When random substitution of tungsten by magnesium in cubic tungsten (space group Im$\bar{3}$m, no. 229) (3.0 per 100 lattice sites, atoms at rest, averaged over directions) is calculated with r²SCAN + Kubo-Greenwood on PBEsol geometries (remark: the extrapolation to zero broadening is over 20% unsure; spin-orbit coupling, which is left out, would probably raise it), the residual electrical resistivity is 22.9 μΩ·cm and the ratio of residual resistivity ρ$_0$ to defect content is 7.6 μΩ cm per % of sites.
When random substitution of aluminum by lanthanum in cubic LaAl$_2$ (space group Fd$\bar{3}$m, no. 227) (5.9 per 100 lattice sites, or 9% of the Al sites, atoms at rest, averaged over directions) is calculated with PBEsol + Kubo-Greenwood (remark: from only two cells), the residual electrical resistivity is 130 μΩ·cm and the ratio of residual resistivity ρ$_0$ to defect content is 22 μΩ cm per % of sites.
When randomly placed Rh atoms on Cu sites in CuAl2 (space group I4/mcm) (11.9 per 100 lattice sites, or 36% of the Cu sites, atoms at rest, averaged over directions) is calculated with PBEsol + Kubo-Greenwood, the residual electrical resistivity is 22.4 μΩ·cm and the ratio of residual resistivity ρ$_0$ to defect content is 1.9 μΩ cm per % of sites.
When O atoms randomly occupying interstitial sites in orthorhombic rhodium silicide (space group Pnma, no. 62) (12.0 per 100 lattice sites, atoms at rest, averaged over directions) is calculated with LDA + Kubo-Greenwood on PBEsol geometries (remark: not checked against measurements; the true value may be far higher, owing to localization; the host has few or slow carriers, so it may be off severalfold; a cell changed shape, which a film might not allow), the residual electrical resistivity is 300 μΩ·cm and the ratio of residual resistivity ρ$_0$ to defect content is 25 μΩ cm per % of sites.
When randomly placed Ti atoms on Cu sites in Cu (space group Fm-3m) (5.8 per 100 lattice sites, atoms at rest, averaged over directions) is calculated with r²SCAN + Kubo-Greenwood on PBEsol geometries, the residual electrical resistivity is 64.6 μΩ·cm and the ratio of residual resistivity ρ$_0$ to defect content is 11 μΩ cm per % of sites.
We ran LDA + Kubo-Greenwood on PBEsol geometries on Al lattice sites left vacant at random in cubic platinum dialuminide (space group Fm$\bar{3}$m, no. 225) (5.8 per 100 lattice sites, or 9% of the Al sites, atoms at rest, averaged over directions) (remark: over 15% unsure, as the sampled cells differ; spin-orbit coupling, which is left out, would probably raise it; the lattice partly rebuilt itself on relaxing; a cell changed shape, which a film might not allow) and found that its residual electrical resistivity is 46.0 μΩ·cm and its ratio of residual resistivity ρ$_0$ to defect content is 7.9 μΩ cm per % of sites.
When random substitution of rhodium by germanium in cubic rhodium (space group Fm$\bar{3}$m, no. 225) (12.0 per 100 lattice sites, atoms at rest, averaged over directions) is calculated with r²SCAN + Kubo-Greenwood on PBEsol geometries, the residual electrical resistivity is 44.4 μΩ·cm and the ratio of residual resistivity ρ$_0$ to defect content is 3.7 μΩ cm per % of sites.
We ran r²SCAN + Kubo-Greenwood on PBEsol geometries on site-exchange disorder in cubic trinickel silicide (space group Pm$\bar{3}$m, no. 221) (long-range order parameter 0.74, where 1 is ordered and 0 random, begun with parallel moments, atoms at rest, averaged over directions, two spin channels in parallel) (remark: not checked against measurements; spin mixing could raise it; unreliable and perhaps mostly an artifact, as the method gives even the perfect crystal a sizable resistivity; the host has few or slow carriers, so it may be off severalfold; this functional tends to overestimate metals' moments) and found that its residual electrical resistivity is 135 μΩ·cm.
We ran LDA + Kubo-Greenwood on PBEsol geometries on randomly placed Cu atoms on Ni sites in NiSi (space group Pnma) (3.1 per 100 lattice sites, or 6% of the Ni sites, atoms at rest, averaged over directions) (remark: the extrapolation to zero broadening is over 20% unsure; may be somewhat high, as the method gives the perfect crystal a resistivity too) and found that its residual electrical resistivity is 5.5 μΩ·cm and its ratio of residual resistivity ρ$_0$ to defect content is 1.8 μΩ cm per % of sites.
We ran LDA + Kubo-Greenwood on PBEsol geometries on randomly placed Ag atoms on Al sites in Al3Sc (space group Pm-3m) (2.9 per 100 lattice sites, or 4% of the Al sites, atoms at rest, averaged over directions) and found that its residual electrical resistivity is 14.9 μΩ·cm and its ratio of residual resistivity ρ$_0$ to defect content is 5.2 μΩ cm per % of sites.
When antisite disorder in CoAl (space group Pm-3m) (long-range order parameter 0.00, where 1 is ordered and 0 random, begun with parallel moments, atoms at rest, averaged over directions, two spin channels in parallel) is calculated with r²SCAN + Kubo-Greenwood on PBEsol geometries (remark: not checked against measurements; spin mixing could raise it; the lattice partly rebuilt itself on relaxing; a cell changed shape, which a film might not allow; this functional tends to overestimate metals' moments), the residual electrical resistivity is 130 μΩ·cm.
When structurally amorphous Ni$_{36}$Al$_{54}$O$_{10}$ (melt-quenched, atoms at rest) is calculated with PBEsol + Kubo-Greenwood (remark: the same calculation in r2SCAN missed its lab check on glasses; its elements have begun to separate, so it may depend on the cell's size; a learned potential made the glass), the residual electrical resistivity is 160 μΩ·cm.
We ran LDA + Kubo-Greenwood on PBEsol geometries on randomly placed Ru atoms on Hf sites in HfN (space group Fm-3m) (2.9 per 100 lattice sites, or 6% of the Hf sites, atoms at rest, averaged over directions) (remark: over 15% unsure, as the sampled cells differ; many defects may have changed form on relaxing) and found that its residual electrical resistivity is 38.6 μΩ·cm and its ratio of residual resistivity ρ$_0$ to defect content is 13 μΩ cm per % of sites.
We ran PBEsol + Kubo-Greenwood on O atoms randomly occupying interstitial sites in cubic cobalt monosilicide (space group P2$_1$3, no. 198) (12.0 per 100 lattice sites, begun with parallel moments, atoms at rest, averaged over directions, two spin channels in parallel) (remark: not checked against measurements; spin mixing could raise it; unreliable and perhaps mostly an artifact, as the method gives even the perfect crystal a sizable resistivity; the host has few or slow carriers, so it may be off severalfold; functionals differ widely on it; a cell changed shape, which a film might not allow; not fully relaxed) and found that its residual electrical resistivity is 348 μΩ·cm and its ratio of residual resistivity ρ$_0$ to defect content is 29 μΩ cm per % of sites.
We ran r²SCAN + Kubo-Greenwood on PBEsol geometries on structurally amorphous Ti$_{72}$N$_{18}$O$_{10}$ (melt-quenched, atoms at rest) (remark: this method missed its lab check on glasses; a learned potential made the glass) and found that its residual electrical resistivity is 215 μΩ·cm.
We ran r²SCAN + Kubo-Greenwood on PBEsol geometries on C atoms randomly occupying interstitial sites in tetragonal Al$_3$Ru$_2$ (space group I4/mmm, no. 139) (6.0 per 100 lattice sites, atoms at rest, averaged over directions) (remark: not checked against measurements) and found that its residual electrical resistivity is 187 μΩ·cm and its ratio of residual resistivity ρ$_0$ to defect content is 31 μΩ cm per % of sites.